Calculated properties

1. C8H12N6O4 in No. 14: r2SCAN+rVV10 average partial charge on carbon by Bader partitioning 0.95 e, average partial charge on hydrogen by Bader partitioning 0.28 e, average partial charge on oxygen by Bader partitioning -1.26 e, average partial charge on nitrogen by Bader partitioning -0.99 e
2. As6 Ba1 O24 Zr4 in No. 148: r2SCAN bulk modulus B 43.3 GPa
3. Mg2 Na3 O6 Tc1 in No. 12: r2SCAN b-axis hole effective mass 2.5 m0, hole eff. mass (6° from bc-plane normal) 3.9 m0, effective mass of holes at 6° to the c-axis 8.0 m0
4. A15 V3Ge: r2SCAN reflectance trough wavelength 410 nm, R_min at the reflectivity dip 57 %
5. green phase BaEr2CuO5: r2SCAN nearest-neighbour bond length d(Cu–O) 1.97 angstrom, nearest-neighbour bond length d(Er–O) 2.24 angstrom, nearest-neighbour bond length d(Ba–O) 2.61 angstrom
6. La4Bi4O3S8F in I-42m: r2SCAN+rVV10 average partial charge on lanthanum by Bader partitioning 2.10 e, average partial charge on bismuth by Bader partitioning 1.24 e, average partial charge on oxygen by Bader partitioning -1.33 e, average partial charge on sulfur by Bader partitioning -1.07 e, average partial charge on fluorine by Bader partitioning -0.82 e
7. Au2 Hg1 K6 O1 in No. 12: r2SCAN 3p orbital population per K atom (occupied states) 5.9, EF-referenced center of mass of the occupied K 3p partial DOS -15.35 eV, 5d orbital population per Au atom (occupied states) 9.9, EF-referenced center of mass of the occupied Au 5d partial DOS -3.99 eV, 5d orbital population per Hg atom (occupied states) 10, EF-referenced center of mass of the occupied Hg 5d partial DOS -7.68 eV
8. Cu1 Li1 Se4 Tl2 in No. 82: HSE06 calculated VBM–CBM gap 0.59 eV
9. Ba1 Ni1 Sn1 in No. 62: r2SCAN average interband dielectric loss factor ε″ over the 800–2500 nm band 28
10. Ga3 Pd1 Sr1 in No. 63: r2SCAN worst-axis resistivity scaling figure of merit ρ0 × λ 26.6 ×10⁻¹⁶ Ω m²
11. La3CoAl3Ge2 in P-62m: r2SCAN mean La Bader volume 22.5 Å^3, mean Co Bader volume 21.6 Å^3, mean Al Bader volume 17.5 Å^3, mean Ge Bader volume 28.9 Å^3
12. K4NiO4 in P42/nmc: r2SCAN+U calculated VBM–CBM gap 0.66 eV
13. NbVRu2Sb2 in Pm: r2SCAN shifted to the HSE06 gap refractive index nb at 589 nm 7.18, refractive index at 589 nm in a direction 7° from the a axis 7.35, principal refractive index at 589 nm (axis nearly normal to the ab plane) 7.42
14. C2 Hf8 O1 in No. 12: r2SCAN carbon electric field gradient (Vzz) 1.68 ×10²¹ V/m², asymmetry parameter of the electric field gradient at C 0.10, oxygen electric field gradient (Vzz) -1.76 ×10²¹ V/m², asymmetry parameter of the electric field gradient at O 0.10, magnitude of the O quadrupole coupling constant 1.09 MHz, O NQR frequency ν_NQR (highest line) 0.327 MHz
15. Zr4C2Te in R-3m: r2SCAN E_form -0.84 eV per atom
16. C4 Hf1 Ti3 in No. 221: r2SCAN 5d orbital population per Hf atom (occupied states) 2.9, 3d orbital population per Ti atom (occupied states) 2.7, 2p orbital population per C atom (occupied states) 3.3, EF-referenced center of mass of the occupied C 2p partial DOS -2.96 eV
17. Au1 Mg2 N1 Ni1 in No. 123: r2SCAN magnetic moment per atom 0.00 μ_B/atom
18. Nb3Ru3Ge2Si in P31m, 99Ru Mössbauer spectrum: r2SCAN Ru isomer shift δ (vs. Ru metal) -0.25 mm/s, Ru quadrupole coupling constant -0.21 mm/s, ruthenium electric field gradient (Vzz) -2.77 ×10²¹ V/m², asymmetry parameter of the electric field gradient at Ru 0.19
19. Co1 Hf1 Li4 O6 in No. 5: r2SCAN+U shifted to the HSE06 gap absorption threshold for vertical transitions at α = 1 μm⁻¹ 3.24 eV, calculated energy difference ΔE (absorption onset minus band gap) 0.11 eV, absorption threshold for vertical transitions at α = 10 μm⁻¹ 3.37 eV, α_dir(589 nm) 0.00 per μm, photovoltaic efficiency limit of a 0.5 μm film from direct optical transitions 2.6 %
20. Lu1 Mo1 Na2 O8 P1 in No. 73: HSE06 calculated min. direct gap 5.73 eV, bandgap calculated with spin–orbit coupling (SOC) 5.65 eV
21. Se4 Te1 Ti1 in No. 74: r2SCAN+rVV10 bulk modulus B 38 GPa
22. Sc4RuCu3 in P4/mmm: r2SCAN ruthenium electric field gradient (Vzz) 5.19 ×10²¹ V/m², asymmetry parameter of the electric field gradient at Ru 0.00, magnitude of the Ru quadrupole coupling constant 57.7 MHz, Ru NQR frequency ν_NQR (highest line) 17.3 MHz
23. Ru2GeSb in Pmc21: r2SCAN imaginary dielectric function ε2 (interband only) at 0.5 eV 6.4, imaginary dielectric function ε2 (interband only) at 0.75 eV 12, imaginary dielectric function ε2 (interband only) at 1 eV 21, imaginary dielectric function ε2 (interband only) at 1.25 eV 16, imaginary dielectric function ε2 (interband only) at 1.5 eV 13, imaginary dielectric function ε2 (interband only) at 2 eV 18
24. MgCrO4·5H2O in No. 2: r2SCAN+rVV10 chromium electric field gradient (Vzz) -0.79 ×10²¹ V/m², asymmetry parameter of the electric field gradient at Cr 0.65, magnitude of the Cr quadrupole coupling constant 2.85 MHz, Cr NQR frequency ν_NQR (highest line) 1.52 MHz